Simulation summary

[PBEsol+D3(BJ)] Mg3ZnSe4 (P-43m) (remark: doubtful: it includes the strain energy of another functional's geometry): formation energy = -1.01 eV/atom
[DFT-LDA] rhombohedral Ca2PI (No. 166): formation energy = -1.62 eV/atom